Simulation summary

We ran DFT-r2SCAN on an In atom (neighbours O at 2.06, 2.22, 2.31 and 2.41 Å; H at 1.88 Å; nearest metal Ga at 3.28 Å; 1.77 Å from the defect) at an O vacancy with one H 2.9 Å away (charge 0; as H on metal; the missing O was bonded to 3 In and 1 Ga; the metals nearest to the vacant site are In at 1.8 Å, In at 2.2 Å, Ga at 2.2 Å, In at 3.4 Å and In at 3.6 Å) in amorphous InGaZnO$_{4}$ (remark: a learned potential made the glass; it may ionize in a larger cell; this form is never the stable one in HSE06) and found that its s-orbital spin population in the atom's PAW sphere is 0.046 electrons, its p component of the local spin magnetization in the PAW sphere is 0.045 electrons and its d component of the site-projected spin magnetisation (PAW sphere) is 0.008 electrons.